Calculated properties

formula	space group	method	remark	B/G ratio	longitudinal sound velocity [km/s]	shear-wave speed c_s [km/s]	average sound velocity [km/s]	Debye temperature (Θ_D) [K]	minimum lattice thermal conductivity [W/(m·K)]
Ti2CrPt	Fm-3m	r²SCAN	metallic, and in good metals electrons carry most of the heat	2.50	5.61	2.86	3.21	392	1.1